First-principles data

Compound; Symmetry; Functional; Remark; Result
tetragonal Fe₂TaC; I4/mmm; r2SCAN with spin-orbit coupling in second variation; -; orbital moment mL of the most magnetic atom calculated with r²SCAN 0.075 μ_B
monoclinic TiMg₃ScSb₄; C2; r2SCAN+rVV10; -; formation energy -0.58 eV atom⁻¹
monoclinic TlNaBr₄; P2₁/c; r2SCAN+rVV10; -; formation energy -0.97 eV atom⁻¹
K4InTi4SbTe8; P3m1; DFT-PBEsol; the magnetic order is undecided; magnetic moment 0.22 μ_B/atom